Q: What does PBEsol give for a Ga-for-Al substitution (site 4 of 5) in trigonal ordered W$_{0.5}$Mo$_{0.5}$Al$_5$ (space group P312, no. 149) (1 out of 30)?
A: The electronic DOS in a window of about ±0.4 eV centered on the Fermi energy is 0.199 states/eV per atom.